disilicon dinitride oxide [Cmc2_1, #36], aluminum–hydrogen defect pair (Al_Si–H_i), in its lowest form at each charge
functional: r2SCAN
remark: the pair may not be bound; not checked against measurements
(−2/0) transition level above the valence band: 4.04 eV
pressure coefficient of ε(0/-2) − E_V: 30 meV/GPa
shift per unit pressure of the (0/-2) trap depth measured from the conduction band edge, E_C − E_T: 37 meV/GPa

InAlP2 [P-4m2, #115], silver-for-aluminum substitution
functional: r2SCAN
remark: the spin is unsure
unpaired electron count at charge -1: 1
unpaired electron count at charge -2: 0.0